Calculated properties

Crystal & Symmetry & Functional & Remark & E_mix (ref. Ag₂HgGeTe₄ and Ag₂HgGeS₄, both I4̄) [meV atom⁻¹] \\
\hline
Ag2HgGeTe2S2 & C2 & PBE0 & doubtful: it includes the strain energy of another functional's geometry & 27.80 \\